| Formula | System | Functional | Remark | Electron affinity (from the bulk band edge, polarization's positive face) [eV] | Electron affinity (from the bulk band edge, polarization's negative face) [eV] |
|---|---|---|---|---|---|
| vacuum-separated ZrO2 (101) slab containing 8 cation planes and constructed from the non-centrosymmetric orthorhombic structure (space group Pca2_1) | 37 Å² surface cell with 3 O chemisorbed on each side in a peroxide configuration, polar along [001] | one-shot HSE06 on r2SCAN+rVV10 orbitals and geometries | not checked against measurements; the k-mesh can miss a band edge | 2.22 | 4.17 |